Simulation summary

rev-vdW-DF2 run on C2H2(ads) on Rh(211) (remark: this method missed its lab check) finished: surface binding energy of the adsorbate, Eb (negative if bound) = -3.15 eV, formation energy referenced to gas-phase CH4 and H2 = 1.35 eV
HISS run on N occupying the oxygen site in amorphous 1:3:2 In-Ga-Zn oxide, on a threefold-coordinated O site with Ga (1.82, 1.88 Å) and Zn (1.94 Å) neighbors in the pristine host (remark: a learned potential made the glass; not checked against measurements, and a related check on crystals missed; one site in one model) finished: (-1/+1) transition level below the conduction band = 1.61 eV, (-1/+1) transition level above the valence band = 2.07 eV
PBEsol (partly with r2SCAN force constants) + T-matrix and Boltzmann transport run on alpha-Al2O3 (R-3c), Si on Al's site, charge -1, no free-carrier scattering, 1e20 defects/cm³ (remark: the same calculation in r2SCAN missed its lab check on dopants that give free carriers; the defect's scattering is probably a little low; rough, as a distortion around the defect is nearly unstable) finished: defect contribution to the mean phonon scattering rate at 2 THz = 62 ns⁻¹, defect contribution to the mean phonon scattering rate at 3 THz = 250 ns⁻¹, defect contribution to the mean phonon scattering rate at 4 THz = 48 ns⁻¹, defect contribution to the mean phonon scattering rate at 6 THz = 200 ns⁻¹, defect contribution to the mean phonon scattering rate at 8 THz = 150 ns⁻¹, defect contribution to the mean phonon scattering rate at 12 THz = 150 ns⁻¹
r2SCAN ΔSCF on r2SCAN+rVV10 geometries run on clean a-InGaZnO4 slab, N atom (bonded to 2 C and Hf, and to Zn of the surface) of intact adsorbed HfCp(NMe2)3, surface coverage 0.86 nm⁻² (remark: not checked against measurements; one small patch, and a learned potential made the glass) finished: N 1s core-level shift relative to N bonded to 2 C and one Hf in gas-phase CpHf(NMe2)3 = 1.30 eV, initial-state term of the nitrogen 1s core-level shift (CLS), taking nitrogen bonded to 2 C and Hf in an isolated (C₅H₅)Hf[N(CH₃)₂]₃ molecule as zero = 2.41 eV, core-hole screening contribution to the N 1s BE shift (referenced to N with 2 C and one Hf as bonded neighbors in HfCp(NMe2)3 vapor) = -1.11 eV
ωB97M-V//PBE0-D3(BJ) run on gas-phase reaction TaF2(OH)3 → TaF(OH)3 + F finished: bond-breaking enthalpy at 298 K = 590.2 kJ mol⁻¹, Gibbs free energy of reaction at 298 K and 1 bar = 540 kJ mol⁻¹, Gibbs free energy of reaction at 500 K and 1 bar = 506 kJ mol⁻¹, Gibbs free energy of reaction at 700 K and 1 bar = 471 kJ mol⁻¹
B2GP-PLYP-D3(BJ)//ωB97X-D3(BJ) run on gaseous Ir(CNMe)⁺, triplet, cation of: (methyl isocyanide)iridium (remark: the singlet is spin-contaminated, so the true gap is probably about twice this) finished: electronic energy of the singlet state with respect to the triplet state = 0.25 eV
HSE06 run on hcp Ru (P63/mmc) (remark: not checked against measurements) finished: ρ₀λ product along a (constant mean free path approximation) = 5.23 ×10⁻¹⁶ Ω m², resistivity–mean free path product for transport along c, constant-λ approximation = 3.80 ×10⁻¹⁶ Ω m², product of bulk resistivity and electron mean free path, averaged over current directions, with constant mean free path = 4.65 ×10⁻¹⁶ Ω m²
r2SCAN+rVV10 run on clean Mo(110) surface, full inhibitor layer of (dimethylamino)dimethyl(octyl)silane (bound by SiMe2(nOct)(NMe2) → SiC12H28N* + ½ H2), surface cell area 1.54 nm², 2.6 molecules nm⁻² (remark: this method missed its lab check on layers' densities and losses) finished: mean per-molecule reaction energy (ΔE) = -1.48 eV, reaction energy of putting back the most weakly held molecule = -0.92 eV
GGA-PBEsol run on Si (Fd-3m), in shear on (110) along [1-10], other stresses relaxed (remark: not checked against measurements) finished: engineering shear strain γ at the ideal shear strength = 31.5 %
r2SCAN+rVV10 run on metal-ferroelectric-metal stack of (001)-oriented P4mm BaTiO3 and Ag(001) electrodes at zero bias, 16 cation planes thick, ending in TiO2 below and BaO above, fcc Ag strained to fit the film, abrupt single-domain model, polarized toward the top interface (remark: not checked against measurements; carriers spilled into the film in r2SCAN+rVV10, so barriers and fields reflect a pinned band edge, not the interface) finished: out-of-plane electric field in the film (negative when opposite to the polarization) = 0.0 MV/cm
PBE0-D3(BJ) run on the gas-phase reaction ScCp2(iPr) → ScCp2 + iPr (remark: not checked against measurements) finished: bond-breaking enthalpy at 298 K = 210.8 kJ mol⁻¹, reaction entropy at 298 K and 1 bar = 214 J/(mol K)
r2SCAN+rVV10 run on polar orthorhombic (Pca21) Hf0.5Zr0.5O2 with Zn on 6.25% of the cation sites and compensating vacancies on 3.12% of the O sites, unstressed, a single quasi-random Hf15Zr15Zn2O62 supercell, uniform P reversal in which polar and spacer layers trade places finished: cell volume per cation at the saddle point = 33.53 Å^3, calculated bandgap energy (at the transition state) = 4.03 eV